optPBE-vdW gives SnTeSe (space group P3m1) ((3,3) superlattice) an average DOS within approximately ±0.4 eV of the Fermi level of 0.420 states/eV per atom. AM05 gives FeCo₂Ga (space group Fm3̄m) an average DOS within approximately ±0.4 eV of the Fermi level of 0.514 states/eV per atom, a spin polarisation near the Fermi level of -13.08 % and a highest spin magnetic moment among all atomic sites of 2.770 μ_B. rVV10 gives NbSeS (space group R3m) (4 + 4 superlattice) an average DOS within approximately ±0.4 eV of the Fermi level of 0.748 states/eV per atom, a polycrystalline shear modulus in the Voigt-Reuss-Hill approximation of 24.33 GPa, a VRH Young's modulus of 62.67 GPa, a c11 of 149.6 GPa, a c12 of 53.77 GPa and a c13 of 13.47 GPa. r2SCAN meta-GGA predicts that ErIrGe₃ (space group I4mm) has an average DOS within approximately ±0.4 eV of the Fermi level of 0.774 states/eV per atom, a spin polarisation near the Fermi level of -65.87 % and a highest spin magnetic moment among all atomic sites of 2.504 μ_B. r2SCAN meta-GGA predicts that Cr₂TiTe₄ (space group C2/m) has an average DOS within approximately ±0.4 eV of the Fermi level of 0.299 states/eV per atom, a spin polarisation near the Fermi level of 91.85 % and a highest spin magnetic moment among all atomic sites of 3.571 μ_B. BLYP gives ordered Zr₂Si₀.₅Ge₀.₅ (space group P4/nbm) ((1,1) superlattice) an average DOS within approximately ±0.4 eV of the Fermi level of 0.591 states/eV per atom. AM05 gives Co₂Cu₃Pd₃ (space group Pmmm) ((1,1) superlattice) an average DOS within approximately ±0.4 eV of the Fermi level of 1.148 states/eV per atom, a spin polarisation near the Fermi level of -71.90 % and a highest spin magnetic moment among all atomic sites of 1.997 μ_B. rMGGAC predicts that Pt₂NiGa (space group I4/mmm) has an average DOS within approximately ±0.4 eV of the Fermi level of 0.693 states/eV per atom, a spin polarisation near the Fermi level of -56.39 % and a highest spin magnetic moment among all atomic sites of 0.695 μ_B. r2SCAN meta-GGA gives Mn2C (space group I4/mcm) (remark: doubtful: the average over energy may be far from the value at the Fermi level itself, and can even change the other way) an average DOS within approximately ±0.4 eV of the Fermi level of 0.880 states/eV per atom. DFT (PBEsol) predicts that Y3CdN (space group P4/mmm) has an average DOS within approximately ±0.4 eV of the Fermi level of 0.956 states/eV per atom. HISS predicts that VCoSiGe (space group Pmm2) ((1,1) superlattice) has an average DOS within approximately ±0.4 eV of the Fermi level of 0.294 states/eV per atom. DFT (PBEsol) predicts that AgCuAuInBi₂ (space group Pm) ((2,2) superlattice) has an average DOS within approximately ±0.4 eV of the Fermi level of 0.377 states/eV per atom. r2SCAN meta-GGA predicts that BaSrAg4Pd2 (space group C2/m) (2 + 2 superlattice) (remark: doubtful: differences from other cells or methods may come from unequal k-meshes, smearings or other settings) has an average DOS within approximately ±0.4 eV of the Fermi level of 0.338 states/eV per atom. DFT-LDA predicts that VMo₂ (space group P3̄m1) has an average DOS within approximately ±0.4 eV of the Fermi level of 0.628 states/eV per atom. DFT (PBEsol) gives ordered Ba₀.₅Sr₀.₅CuSi₂ (space group C2/m) ((2,2) superlattice) an average DOS within approximately ±0.4 eV of the Fermi level of 0.390 states/eV per atom. DFT (PBEsol) predicts that LaYIr₂As₂ (space group Pmm2) ((2,2) superlattice) has an average DOS within approximately ±0.4 eV of the Fermi level of 0.570 states/eV per atom. r2SCAN meta-GGA predicts that Zr₂GaC (space group R3m) has an average DOS within approximately ±0.4 eV of the Fermi level of 0.394 states/eV per atom. AM05 gives L10 VIr (space group P4/mmm) an average DOS within approximately ±0.4 eV of the Fermi level of 1.084 states/eV per atom. DFT (PBEsol) predicts that ordered Ta₀.₅Nb₀.₅Zn₂Tl (space group P4/mmm) ((2,2) superlattice) has an average DOS within approximately ±0.4 eV of the Fermi level of 0.312 states/eV per atom. BEEF-vdW gives Ti₆AlSn (space group P3̄m1) ((2,2) superlattice) an average DOS within approximately ±0.4 eV of the Fermi level of 1.137 states/eV per atom. DFT (PBEsol) gives CoNiFeCu (space group Pmn21) (2 + 2 superlattice) an average DOS within approximately ±0.4 eV of the Fermi level of 0.941 states/eV per atom, a spin polarisation near the Fermi level of -53.74 % and a highest spin magnetic moment among all atomic sites of 2.498 μ_B. DFT-LDA predicts that WNbSe₄ (space group P6̄m2) has an average DOS within approximately ±0.4 eV of the Fermi level of 0.421 states/eV per atom. v2-sregTM gives titanium disulphide (TiS₂) (space group P6₃/mmc) an average DOS within approximately ±0.4 eV of the Fermi level of 0.440 states/eV per atom. r2SCAN meta-GGA gives Sc6Ru4FeCo (space group Pmma) (2 + 2 superlattice) an average DOS within approximately ±0.4 eV of the Fermi level of 0.663 states/eV per atom, a spin polarisation near the Fermi level of -29.23 % and a highest spin magnetic moment among all atomic sites of 2.690 μ_B.